| Formula | System | Functional | Remark | Result |
|---|---|---|---|---|
| hydroxylated wurtzite ZnO(0001) surface with 5.6 OH per nm² in bridge sites | surface Zn atom (bonded to 4 O; 1.2 Å below the adsorbate-free surface's top heavy atom; one of 3 alike) beside the adsorbed product of the step O-H* + GaMe3 → O-GaMe2* + CH4, 0.92 nm⁻² coverage | r2SCAN on r2SCAN+rVV10 geometries | the slab has an unscreened polarization field; the product may have lower forms | Bader charge of Zn (ground state) 1.29 e; Bader charge of Zn (with the core hole, counting its charge) 1.86 e; range of the initial-state Zn 2p3/2 shifts over the like atoms (highest less lowest) 0.34 eV |
| bare amorphous InGaZnO4 | surface Zn atom (bonded to 3 O, and to O of the adsorbate; 1.3 Å below the adsorbate-free surface's top heavy atom) beside reacted H2O2 (split into HO2 (on Zn) and H (on O)), coverage 0.86 per nm² | r2SCAN on r2SCAN+rVV10 geometries | one small patch, and a learned potential made the glass; other products may be lower | Bader charge of Zn (ground state) 1.30 e; Bader charge of Zn (with the core hole, counting its charge) 1.90 e |